{"compound": "chalcopyrite ZnSiP₂", "space_group": "I4̄2d", "system": "Rh_Zn center, substitution level 1/8", "method": "HSE06", "remark": "doubtful", "calculated largest eigenvalue gap in the neighborhood of the Fermi level [eV]": 0.351, "cell spin magnetic moment [Bohr magnetons]": 1, "largest single-site spin moment (m_max) [Bohr magnetons]": 0.386, "experiment": "undoped ZnSiP2 (chalcopyrite, I-42d): band gap = 2.1 eV"}